fluorinated m-ZrO₂(1̄11), F areal density 18.0 × 10¹⁴ cm⁻², reaction Zr(C2H5)4* → Zr vacancy + Zr(C2H5)4(g) at a top Zr atom (originally bonded to 6 F; already out on the surface, 6.4 Å from its lattice site), 1.33 nm² supercell with the surface rebuilt
functional: rev-vdW-DF2//r2SCAN+rVV10
remark: not checked against measurements; includes a rearrangement of the surface; the surface has many rebuilt forms, and lower ones may exist; the surface is metastable, as it has a lower form
energy change on desorption of the etch product: 1.69 eV

6-coordinate surface site on α-AlF₃(011̄2), reaction Al(OiPr)2* + F* → Al vacancy + AlF(OiPr)2(g) at a top Al atom (originally bonded to 6 F), 1.92 nm^2 surface supercell
functional: r2SCAN+rVV10
remark: not checked against measurements; a state may be metastable
energy change on desorption of the etch product: 6.37 eV